Simulation summary

crystal	space group	system	method	distance from rhenium to the furthest atom in its first coordination sphere [Å]	ε_⊥ (normal to the (001) plane) [%]
Ba2ReH7	Cm	-0.8% biaxial strain in the (001) plane	r²SCAN	1.789	0.583